Computed values

Crystal & Space group & Theory & Formation energy from the elements [eV/atom] \\
\hline
PbPd5 & C2/m & PET-MAD-S 1.6 (machine-learned potential) & -0.21 \\